Simulation summary

crystal	symmetry	case	theory	result
In4SnGeS2	I-4	-	PBEsol	mean atomic volume 29.0 Å³/atom
K<sub>2</sub>CdSiTe<sub>4</sub>	I-42m	+1.2% [110]/[001] shear strain	r2SCAN	strain energy E<sub>s</sub> 0.134 meV atom⁻¹; shear stress σ<sub>s</sub> 0.107 GPa
Ca<sub>3</sub>CoC<sub>4</sub>	C2/m	-	LDA	lowest optical phonon frequency at Γ (imaginary shown as negative) 78.83 cm-1
Ba10InGa	I4/mmm	-	HSE06	mean atomic volume 57.1 Å³/atom
Cu<sub>2</sub>SnCl<sub>6</sub>	R3	-	HSE06+D3(BJ)	calculated E<sub>g</sub> (direct) 2.416 eV; harmonic average of the effective mass of holes over crystal directions 3.348 mₑ; shear modulus (VRH average) 9.51 GPa; Young's modulus (Voigt–Reuss–Hill average) 24.88 GPa; C<sub>11</sub> 48.79 GPa; C<sub>12</sub> 23.07 GPa
SrRu<sub>2</sub>O<sub>6</sub>	P-31m	+1.6% (10-10) biaxial strain	PBEsol	strain energy E<sub>s</sub> 2.567 meV atom⁻¹; average in-plane stress (tensile positive) 1.882 GPa
TaTiWMo	P4mm	-	r2SCAN+SOC	formation enthalpy -0.04 eV/atom
Ba<sub>2</sub>Pd<sub>3</sub>Ga	Pmm2	lattice parameters set to Ba<sub>2</sub>Au<sub>3</sub>Ga values	MACE-MPA-0 (machine-learned potential)	lowest optical phonon frequency at Γ (imaginary shown as negative) 39.88 cm-1
TiTaMg<sub>2</sub>	P4/mmm	lattice parameters set to TiTaIn<sub>2</sub> values	r2SCAN	total magnetic moment per atom 0.30 Bohr magnetons per atom
Zr<sub>8</sub>AlIn	P4/m	-	r2SCAN-L	mean atomic volume 22.3 Å³/atom
CsZnAs	P-6m2	on the lattice of CsZnP	r2SCAN	average nearest-neighbor distance ⟨d<sub>NN</sub>⟩ 2.828 Å; average nearest-neighbor distance at the 3-coordinate As site 2.364 Å
Al4NPAs2	P-42m	+1% biaxial strain in the (001) plane	GFN1-xTB (tight binding)	lowest optical phonon frequency at Γ (imaginary shown as negative) 77.61 cm-1